Within PBE, monoclinic AlGaSb2 in No. 12 (-2% (001) biaxial strain) is found to have a mean atomic volume of 23.2 Å³ per atom.